HgSnSeTe (P4/mmm) | r2SCAN meta-GGA | density of states within about 0.2 eV of the Fermi level: 0.354 states/eV per atom | mean Fermi velocity: 6.894 10⁵ m/s
dinickel germanide (P6₃/mmc), +2% biaxial strain in the (0001) plane, other dimensions held | DFT (PBE) | density of states within about 0.2 eV of the Fermi level: 0.661 states/eV per atom | energy relative to the unstrained cell: 12.28 meV/atom | mean in-plane stress, positive in tension: 8.277 GPa
AlB2-type yttrium diboride | DFT (PBEsol) | density of states within about 0.2 eV of the Fermi level: 0.326 states/eV per atom | mean Fermi velocity: 6.103 10⁵ m/s
Sn₂CGe (R3m), +1.5% biaxial strain in the (0001) plane | DFT (PBE) | density of states within about 0.2 eV of the Fermi level: 0.170 states/eV per atom
Ti₂PdRuSi₄ (Pm), at 3 GPa | DFT (PBEsol) | density of states within about 0.2 eV of the Fermi level: 0.648 states/eV per atom
TaMoS₄ (Pm), -2.4% biaxial strain in the (001) plane | PBE+D3(BJ) | density of states within about 0.2 eV of the Fermi level: 0.476 states/eV per atom | energy relative to the unstrained cell: 18.31 meV/atom | mean in-plane stress, positive in tension: -6.847 GPa
Sb4Bi3Br3 (C2/m), at 2 GPa | DFT (PBE) (remark: doubtful) | density of states within about 0.2 eV of the Fermi level: 0.401 states/eV per atom
WMoRu₆ (P6̄m2), +3% biaxial strain in the (0001) plane, other dimensions held | DFT (PBE) | density of states within about 0.2 eV of the Fermi level: 1.081 states/eV per atom
Co₃Cu₃Sn₂ (Pmm2), -1.2% uniaxial strain along [100] | DFT (PBE) | density of states within about 0.2 eV of the Fermi level: 0.852 states/eV per atom | spin polarisation near the Fermi level: -40.86 % | largest spin moment on one atom: 1.031 μB
Si₃CGe₂ (Imm2), +4.5% biaxial strain in the (001) plane | GFN1-xTB (tight binding) | density of states within about 0.2 eV of the Fermi level: 0.031 states/eV per atom | energy relative to the unstrained cell: 32.26 meV/atom | mean in-plane stress, positive in tension: 6.024 GPa
RuCoPtSi₆ (P3m1) | DFT (PBEsol) | density of states within about 0.2 eV of the Fermi level: 0.352 states/eV per atom
titanium(IV) sulfide (P3̄m1) | PBE+D3(BJ) | density of states within about 0.2 eV of the Fermi level: 0.179 states/eV per atom | mean Fermi velocity: 3.333 10⁵ m/s
Pt3TeSe5 (P3m1), +2.4% biaxial strain in the (0001) plane | LDA (VWN) (remark: doubtful) | density of states within about 0.2 eV of the Fermi level: 0.359 states/eV per atom
divanadium nitride (I4₁/amd), +1.12% shear strain between [110] and [001] | DFT (PBE) | density of states within about 0.2 eV of the Fermi level: 0.884 states/eV per atom
TaW₂MoP₄ (Pmm2), +3% uniaxial strain along [100] | DFT (PBE) | density of states within about 0.2 eV of the Fermi level: 0.407 states/eV per atom | energy relative to the unstrained cell: 10.61 meV/atom | uniaxial stress, positive in tension: 7.556 GPa
Cd₇Sb (P4/mmm) | r2SCAN meta-GGA (remark: doubtful) | density of states within about 0.2 eV of the Fermi level: 0.406 states/eV per atom